{"compound": "Sc2AgIn", "space_group": "P4/mmm", "method": "r2SCAN", "real part of the dielectric constant at a wavelength of 633 nm": -1.5, "imaginary part of the dielectric constant at a wavelength of 633 nm": 16}